Relaxed structures from a DFT study of a Si dangling bond (backed by three Si) near the interface of Al2O3 on Si(001)

They can include metastable forms and reference structures, such as a clean host or a free molecule. Learned potentials proposed many of the starting structures, and made any amorphous part.

A reaction's end (Al54H4O93Si104, charge +1, net moment 1 μB), relaxed in HSE06:
255
Lattice="10.8885 0 0 0 10.8885 0 0.0498 0.3116 31.9149" pbc="T T T"
O 1.423 4.231 0.089
O 4.01 7.093 0.133
Si 0.217 5.29 0.541
Si 5.088 5.926 0.533
Si 5.994 10.425 0.502
Si 8.363 2.582 0.55
Si 10.685 0.459 0.679
Si 2.541 3.182 0.722
Si 3.017 8.252 0.731
Si 7.724 8.766 0.662
Si 6.857 1.338 1.84
Si 1.364 6.957 1.821
Si 9.543 4.168 1.888
Si 6.784 6.978 1.85
Si 9.485 9.708 1.888
Si 1.411 1.552 1.983
Si 4.096 4.342 1.986
Si 4.296 9.679 2.005
Si 2.83 0.156 3.242
Si 5.507 2.84 3.151
Si 8.186 5.595 3.17
Si 0.021 8.32 3.178
Si 8.196 0.143 3.349
Si 10.877 2.863 3.334
Si 2.697 5.66 3.317
Si 5.527 8.274 3.38
Si 6.843 4.218 4.545
Si 4.147 1.542 4.598
Si 1.372 4.251 4.646
Si 9.544 6.963 4.56
Si 1.408 9.675 4.553
Si 9.551 1.505 4.687
Si 4.093 6.962 4.676
Si 6.872 9.648 4.705
Si 5.482 5.564 5.949
Si 0.062 0.129 5.964
Si 5.481 0.164 5.989
Si 2.762 2.879 5.967
Si 8.181 2.897 5.983
Si 0.01 5.621 5.973
Si 2.738 8.342 5.985
Si 8.237 8.289 6.014
Si 1.406 1.502 7.324
Si 6.841 1.524 7.349
Si 4.125 4.231 7.32
Si 9.551 4.25 7.335
Si 6.839 6.926 7.328
Si 1.389 6.971 7.337
Si 4.106 9.69 7.339
Si 9.601 9.671 7.336
Si 2.748 0.147 8.709
Si 8.231 0.151 8.687
Si 0.029 2.866 8.682
Si 5.471 2.888 8.698
Si 2.772 5.597 8.679
Si 8.201 5.595 8.713
Si 0.05 8.33 8.713
Si 5.48 8.31 8.683
Si 4.117 1.514 10.029
Si 1.401 4.233 10.018
Si 9.562 6.984 10.043
Si 6.866 9.67 10.027
Si 9.568 1.51 10.076
Si 6.843 4.231 10.059
Si 4.132 6.944 10.056
Si 1.393 9.68 10.086
Si 5.521 0.18 11.36
Si 2.741 2.853 11.387
Si 8.175 2.861 11.438
Si 0.043 5.614 11.364
Si 5.529 5.614 11.442
Si 2.763 8.298 11.421
Si 8.21 8.325 11.437
Si 0.027 0.143 11.473
Si 4.16 4.177 12.688
Si 9.54 4.293 12.696
Si 4.186 9.69 12.664
Si 1.402 1.521 12.801
Si 6.826 1.488 12.824
Si 1.38 6.934 12.769
Si 6.902 6.965 12.842
Si 9.519 9.688 12.842
Si 2.817 5.521 14.014
Si 10.836 2.941 14.059
Si 5.53 8.427 14.106
Si 2.861 10.997 14.06
Si 5.448 2.867 14.173
Si 8.277 5.573 14.225
Si 10.879 8.275 14.161
Si 8.146 0.151 14.271
Si 4.162 6.962 15.251
Si 1.443 9.673 15.346
Si 1.439 4.182 15.356
Si 9.493 1.654 15.511
Si 6.839 4.196 15.525
Si 4.101 1.476 15.556
Si 9.601 6.943 15.669
Si 6.769 9.694 15.707
Si 0.457 0.595 16.403
Si 2.149 2.276 16.573
Si 5.702 5.905 16.65
Si 2.68 8.136 16.613
Si 0.521 5.802 16.761
Si 7.983 8.111 17.025
Si 5.597 0.441 17.103
Si 7.955 2.726 17.052
O 1.571 7.02 17.111
O 6.86 6.922 17.252
O 6.967 1.387 17.501
H 0.132 0.29 17.822
H 4.938 5.351 17.78
O 3.596 8.705 17.792
O 2.181 2.351 18.227
O 0.445 5.045 18.202
O 8.53 8.764 18.381
O 8.293 3.354 18.468
O 5.194 0.382 18.726
Al 1.614 0.852 19.303
Al 1.054 3.628 19.263
O 1.489 10.034 19.273
Al 7.028 0.884 19.425
Al 3.741 8.257 19.456
O 8.784 0.606 19.605
O 2.489 4.663 19.616
O 5.44 7.606 19.604
O 0.34 2.047 19.676
O 5.392 4.709 19.821
Al 1.16 6.044 19.776
O 7.916 5.609 19.864
Al 8.649 9.628 19.936
O 2.247 7.474 19.985
Al 6.254 6.145 20.062
O 10.693 7.203 20.099
Al 7.648 3.773 20.157
O 6.584 2.303 20.307
O 6.909 10.153 20.296
Al 4.443 0.207 20.421
Al 0.859 8.783 20.356
O 2.9 1.053 20.51
Al 9.835 1.592 20.635
Al 3.898 4.426 20.595
O 0.258 4.675 20.57
Al 9.125 6.622 20.712
O 4.292 9.399 20.686
O 10.173 9.625 20.804
Al 6.032 8.709 20.972
O 8.085 8.104 21.082
O 9.074 3.121 21.16
O 4.14 3.029 21.637
O 6.113 6.618 21.797
O 5.246 0.728 21.913
O 10.629 0.922 22.038
O 6.938 4.056 22.05
O 3.414 5.496 22.018
Al 2.812 1.911 22.064
Al 5.859 2.498 22.068
O 1.382 9.201 22.11
Al 10.451 4.43 22.155
O 9.092 5.681 22.234
O 1.533 3.125 22.373
Al 10.646 10.028 22.52
O 6.227 9.139 22.733
Al 4.663 6.465 22.766
O 7.373 1.669 22.903
Al 8.211 8.442 22.891
Al 6.676 10.93 22.913
Al 8.334 3.117 22.97
Al 2.182 4.644 22.99
O 0.728 5.606 23.052
Al 7.232 5.571 23.106
O 10.002 8.3 23.18
O 8.359 10.215 23.247
O 2.174 0.89 23.327
O 3.991 7.966 23.259
O 10.079 3.157 23.438
Al 2.434 8.766 23.41
Al 0.43 1.789 23.517
O 5.303 2.729 23.968
O 5.498 5.56 23.989
Al 10.913 6.991 23.95
O 7.661 7.146 23.958
O 10.748 10.824 24.24
O 7.971 4.347 24.305
Al 4.987 9.178 24.278
O 2.997 4.138 24.445
O 5.74 10.826 24.494
O 1.475 7.84 24.575
Al 4.763 4.198 24.712
O 3.211 9.76 24.711
Al 9.137 10.478 24.837
Al 2.162 0.439 25.084
Al 5.093 1.421 25.091
O 1.058 2.048 25.294
O 10.275 6.146 25.358
Al 8.885 5.063 25.592
Al 7.405 7.679 25.649
O 5.717 8.29 25.644
O 3.462 1.568 25.681
O 8.563 9.04 25.692
Al 2.341 3.139 25.853
O 8.549 0.591 26.19
Al 2.009 8.434 26.201
O 7.737 6.098 26.44
O 1.455 10.22 26.437
O 4.513 4.341 26.486
O 5.886 2.008 26.569
O 1.863 4.884 26.606
O 9.879 4.223 26.812
O 3.48 7.433 26.754
Al 0.286 5.744 26.924
Al 3.419 5.702 27.064
Al 7.363 1.363 27.19
O 0.81 7.517 27.183
Al 5.202 8.112 27.418
Al 8.238 9.755 27.352
O 2.774 2.872 27.718
Al 4.748 2.864 27.688
O 7.261 8.286 27.664
Al 0.425 10.862 27.743
O 9.95 9.727 27.941
Al 9.68 2.982 27.996
O 7.973 2.644 28.178
Al 7.629 6.588 28.164
O 7.066 10.881 28.227
O 10.632 1.526 28.327
O 5.67 6.542 28.259
O 4.702 9.421 28.386
O 9.445 6.893 28.535
Al 10.649 8.139 28.477
O 0.516 5.231 28.686
O 4.45 1.353 28.791
Al 1.919 4.201 28.795
O 3.337 5.274 28.836
O 1.807 10.953 28.941
Al 2.722 1.547 28.95
O 5.621 3.779 28.962
Al 5.468 10.747 29.129
O 7.974 5.227 29.29
Al 5.017 5.401 29.414
Al 7.305 3.638 29.532
Al 9.823 5.414 29.62
O 9.908 3.512 29.685
O 1.663 2.718 29.862
O 0.558 8.61 29.877
Al 10.878 2.088 30.161
Al 1.4 9.957 30.38
O 5.708 10.902 30.851
O 0.403 0.459 31.039
O 5.513 5.575 31.038
O 7.536 3.174 31.162
O 10.289 6.007 31.179
H 8.2 8.694 31.2
O 2.59 9.617 31.531
H 3.386 2.853 31.557
O 9.781 1.999 31.9

A reaction's end (Al54H4O93Si104, charge +1, net moment 1 μB), relaxed in HSE06:
255
Lattice="10.8885 0 0 0 10.8885 0 0.0498 0.3116 31.9149" pbc="T T T"
O 1.43 4.253 0.105
O 4.016 7.121 0.164
Si 4.814 5.761 0.446
Si 8.362 2.602 0.541
Si 0.209 5.303 0.541
Si 5.981 10.461 0.498
Si 10.701 0.495 0.676
Si 2.517 3.177 0.73
Si 7.766 8.868 0.729
Si 2.99 8.281 0.757
H 6.27 6.27 1.033
Si 6.866 1.36 1.839
Si 1.349 6.971 1.835
Si 9.553 4.175 1.896
Si 9.541 9.757 1.927
Si 1.41 1.562 2.008
Si 4.294 9.701 2.006
Si 4.037 4.304 2.074
Si 7.021 7.172 2.115
Si 5.54 2.849 3.182
Si 0.044 8.342 3.216
Si 2.842 0.178 3.264
Si 8.279 5.578 3.28
Si 8.197 0.171 3.365
Si 10.878 2.876 3.356
Si 2.67 5.692 3.355
Si 5.482 8.327 3.448
Si 4.159 1.562 4.627
Si 6.851 4.234 4.597
Si 9.598 6.996 4.639
Si 1.427 9.698 4.589
Si 9.555 1.525 4.718
Si 1.368 4.26 4.682
Si 4.083 6.963 4.726
Si 6.888 9.68 4.741
Si 0.069 0.148 5.989
Si 5.493 0.189 6.023
Si 2.771 2.895 5.993
Si 8.192 2.909 6.024
Si 0.041 5.633 6.033
Si 5.489 5.58 5.99
Si 2.744 8.361 6.025
Si 8.244 8.311 6.051
Si 1.413 1.518 7.355
Si 6.852 1.541 7.392
Si 4.131 4.242 7.356
Si 9.561 4.266 7.377
Si 6.848 6.944 7.366
Si 1.41 6.988 7.391
Si 4.119 9.707 7.372
Si 9.612 9.692 7.371
Si 2.756 0.161 8.731
Si 8.242 0.165 8.717
Si 0.038 2.879 8.71
Si 5.478 2.902 8.727
Si 2.788 5.609 8.715
Si 8.209 5.61 8.741
Si 0.056 8.347 8.741
Si 5.487 8.327 8.711
Si 4.122 1.526 10.058
Si 9.579 1.523 10.109
Si 1.409 4.245 10.051
Si 6.851 4.245 10.09
Si 4.145 6.958 10.091
Si 9.57 6.999 10.074
Si 1.401 9.694 10.115
Si 6.875 9.683 10.058
Si 5.528 0.192 11.377
Si 2.747 2.862 11.404
Si 0.05 5.628 11.382
Si 2.766 8.308 11.437
Si 0.036 0.155 11.492
Si 8.182 2.872 11.454
Si 5.543 5.628 11.46
Si 8.215 8.335 11.456
Si 4.167 4.19 12.703
Si 9.546 4.304 12.716
Si 4.191 9.699 12.681
Si 1.41 1.532 12.826
Si 6.836 1.496 12.846
Si 1.387 6.945 12.793
Si 6.911 6.977 12.869
Si 9.528 9.694 12.862
Si 2.826 5.529 14.014
Si 10.845 2.953 14.063
Si 5.532 8.432 14.108
Si 2.865 11.002 14.067
Si 5.454 2.875 14.171
Si 8.282 5.581 14.234
Si 10.882 8.284 14.172
Si 8.156 0.157 14.277
Si 4.156 6.978 15.264
Si 1.444 4.201 15.363
Si 1.447 9.679 15.364
Si 9.502 1.666 15.519
Si 6.837 4.204 15.535
Si 4.108 1.484 15.558
Si 9.604 6.949 15.688
Si 6.775 9.692 15.713
Si 0.471 0.614 16.396
Si 2.161 2.291 16.559
Si 5.699 5.912 16.643
Si 2.675 8.14 16.616
Si 0.522 5.81 16.761
Si 7.959 2.732 17.038
Si 7.979 8.11 17.022
Si 5.606 0.439 17.083
O 1.571 7.024 17.145
O 6.857 6.92 17.274
O 6.976 1.386 17.495
H 0.16 0.325 17.825
H 4.92 5.361 17.767
O 3.595 8.715 17.795
O 2.182 2.356 18.22
O 0.442 5.042 18.204
O 8.522 8.763 18.386
O 8.289 3.347 18.467
O 5.21 0.374 18.715
Al 1.072 3.622 19.244
Al 1.614 0.848 19.276
O 1.487 10.029 19.274
Al 7.034 0.887 19.397
Al 3.734 8.261 19.45
O 8.79 0.606 19.595
O 2.509 4.666 19.589
O 5.432 7.604 19.608
O 0.352 2.048 19.683
Al 1.167 6.041 19.748
O 5.424 4.692 19.819
O 7.924 5.609 19.852
Al 8.651 9.636 19.925
Al 6.263 6.147 20.037
O 2.249 7.471 19.992
Al 7.634 3.774 20.135
O 10.695 7.195 20.088
O 6.587 2.291 20.303
Al 0.857 8.774 20.343
O 6.915 10.169 20.311
Al 4.453 0.206 20.395
O 2.908 1.046 20.483
Al 9.836 1.597 20.62
Al 3.913 4.418 20.567
O 0.295 4.666 20.574
Al 9.122 6.631 20.69
O 4.294 9.402 20.681
O 10.171 9.616 20.802
Al 6.031 8.717 20.954
O 9.073 3.129 21.149
O 8.077 8.104 21.07
O 4.143 3.025 21.618
O 6.123 6.595 21.786
O 5.231 0.726 21.909
O 10.608 0.918 22.038
Al 2.833 1.885 22.042
Al 5.861 2.49 22.047
O 6.937 4.045 22.044
O 3.417 5.483 22.001
Al 10.43 4.435 22.13
O 1.379 9.188 22.102
O 9.087 5.691 22.219
O 1.548 3.09 22.382
Al 10.652 10.021 22.507
Al 4.665 6.455 22.741
O 6.223 9.125 22.722
O 7.368 1.66 22.899
Al 8.208 8.434 22.872
Al 6.673 10.92 22.891
Al 8.331 3.108 22.953
Al 2.176 4.631 22.96
O 0.722 5.589 23.045
Al 7.23 5.566 23.08
O 3.991 7.953 23.247
O 9.996 8.293 23.171
O 2.182 0.862 23.304
O 8.351 10.204 23.251
O 10.078 3.163 23.422
Al 2.43 8.745 23.394
Al 0.444 1.807 23.476
Al 10.906 6.979 23.927
O 7.661 7.139 23.946
O 5.29 2.721 23.95
O 5.493 5.562 23.981
O 10.767 10.791 24.237
O 7.964 4.342 24.292
Al 4.987 9.161 24.259
O 2.986 4.149 24.436
O 5.728 10.809 24.475
O 1.47 7.816 24.56
Al 4.757 4.193 24.683
O 3.193 9.725 24.721
Al 9.151 10.453 24.825
Al 2.135 0.417 25.053
Al 5.079 1.405 25.056
O 1.046 2.036 25.266
O 10.269 6.147 25.347
Al 8.879 5.062 25.569
Al 7.409 7.672 25.628
O 5.723 8.288 25.638
O 3.449 1.549 25.652
O 8.576 9.021 25.696
Al 2.337 3.112 25.813
O 8.559 0.566 26.188
Al 2.016 8.436 26.169
O 7.739 6.098 26.433
O 1.45 10.215 26.433
O 5.879 1.98 26.541
O 4.509 4.328 26.462
O 1.838 4.852 26.611
O 3.482 7.421 26.729
O 9.869 4.226 26.799
Al 0.27 5.749 26.908
Al 3.401 5.689 27.003
Al 7.358 1.346 27.164
O 0.818 7.516 27.176
Al 8.243 9.748 27.344
Al 5.205 8.105 27.405
Al 4.74 2.833 27.645
O 2.773 2.843 27.682
O 7.261 8.289 27.672
Al 0.42 10.857 27.726
Al 9.677 2.975 27.967
O 9.952 9.723 27.951
O 7.974 2.629 28.152
O 5.682 6.538 28.249
Al 7.633 6.591 28.152
O 7.062 10.877 28.221
O 10.639 1.528 28.308
O 4.7 9.399 28.395
O 9.446 6.891 28.533
Al 10.657 8.133 28.472
Al 1.907 4.193 28.709
O 0.503 5.229 28.675
O 4.444 1.336 28.777
O 3.327 5.26 28.774
Al 2.717 1.54 28.929
O 5.635 3.745 28.912
O 1.796 10.948 28.939
Al 5.466 10.737 29.115
O 7.958 5.229 29.292
Al 5.002 5.352 29.317
Al 7.317 3.623 29.504
Al 9.818 5.409 29.608
O 9.89 3.504 29.664
O 1.666 2.731 29.832
O 0.551 8.6 29.89
Al 10.887 2.095 30.128
Al 1.387 9.958 30.376
O 5.704 10.904 30.847
O 0.404 0.478 31.036
O 5.335 5.461 30.991
O 7.531 3.194 31.154
O 10.277 5.996 31.176
O 2.573 9.625 31.539
H 3.388 2.877 31.571
O 9.784 2.024 31.903
